Li₂Sr₄Al₂Ta₂ON₈ (P2₁/c, no. 14) / DFT (r2SCAN) / calculated smallest direct band-gap energy E_g,dir: 3.35 eV / calculated SOC-corrected band gap: 3.20 eV
NiP₃O₉ (P-1, no. 2) / hybrid DFT (HSE06) / calculated smallest direct band-gap energy E_g,dir: 1.44 eV
Na2LiAlAs2 (Ibam) / hybrid DFT (HSE06) / calculated smallest direct band-gap energy E_g,dir: 2.26 eV / calculated SOC-corrected band gap: 1.94 eV
Ag₂RhF₅ (Cmcm, no. 63) / DFT (r2SCAN) / calculated smallest direct band-gap energy E_g,dir: 1.01 eV
Rb₂SrThSe₄ (P2/m, no. 10) / hybrid DFT (HSE06) / calculated smallest direct band-gap energy E_g,dir: 2.75 eV / calculated SOC-corrected band gap: 2.67 eV / calculated SOC-corrected minimum direct gap: 2.67 eV
Li2SrZrO4 (I-42m) / hybrid DFT (HSE06) / calculated smallest direct band-gap energy E_g,dir: 6.69 eV / calculated SOC-corrected band gap: 6.03 eV
KFe3(SO4)2(OH)6 (R-3m) / hybrid DFT (HSE06) / calculated smallest direct band-gap energy E_g,dir: 3.49 eV
C₁₁H₈O₄ (P-1, no. 2) / hybrid DFT (HSE06) / calculated smallest direct band-gap energy E_g,dir: 3.44 eV / calculated SOC-corrected band gap: 3.16 eV
GeCl₄ (P2₁/c, no. 14) / hybrid DFT (HSE06) / calculated smallest direct band-gap energy E_g,dir: 5.67 eV / calculated SOC-corrected band gap: 5.62 eV
CaPtZn₄ (F-43m, no. 216) / hybrid DFT (HSE06) / calculated smallest direct band-gap energy E_g,dir: 1.25 eV / calculated SOC-corrected band gap: 0.21 eV / calculated SOC-corrected minimum direct gap: 1.24 eV
Bi4Ir2O11 (P-1) / hybrid DFT (HSE06) / calculated smallest direct band-gap energy E_g,dir: 0.98 eV
Ba₂Ti₄O₉F₂ (C2/m, no. 12) / hybrid DFT (HSE06) / calculated smallest direct band-gap energy E_g,dir: 4.27 eV / calculated SOC-corrected band gap: 4.11 eV